First-principles data

Within DFT-PBEsol, orthorhombic B1 Re1 (space group #62) is found to have a density of states N(E) averaged over approximately EF ± 0.2 eV of 0.501 states/eV per atom.

Within DFT-PBEsol, hexagonal C2 S1 Sc4 Se1 (space group #187) is found to have a density of states N(E) averaged over approximately EF ± 0.2 eV of 0.106 states/eV per atom, a Hill shear modulus of 92.25 GPa, a Hill Young's modulus EH of 223.7 GPa, an elastic stiffness coefficient c11 of 244.4 GPa, an elastic stiffness coefficient c12 of 70.78 GPa and an elastic stiffness coefficient c13 of 68.19 GPa.